Crystal; Space group; Theory; Bulk elastic modulus [GPa]
Zn5S2SeTe2; R3m; MACE-MPA-0+D3(BJ) (machine-learned potential); 57
PbSn₂Se₃; #164; DFT (PBEsol); 55
OsRuAs₄; #10; PET-MAD-S 1.6 (machine-learned potential); 153
HgAuBi₂As₂; #6; DFT (PBEsol); 65
Al₂Ga₂GeSb₂Te; #5; DFT (PBEsol); 52
Zn₂Ge₂P₃As; #5; DFT (PBEsol); 79
Ti₅WGa₂; #139; DFT (PBEsol); 142
InBiSe; #11; rVV10; 19